Simulation summary

rev-vdW-DF2 gives a sheet of Ga2TeS (space group R3m) (1 layer) (remark: doubtful) a conduction band minimum below the vacuum level of 4.81 eV.
r2SCAN gives clinopyroxene MgGeO$_3$(0 0 1) surface (film thickness 10.2 Å) a conduction band minimum below the vacuum level of 3.41 eV.